{"formula": "Ag8V7MoF48", "sg": "P-1, #2", "xc": "r²SCAN", "density [g/cm³]": 4.11, "energy above competing phases [meV/atom]": 5, "cohesive energy [eV/atom]": 4.15}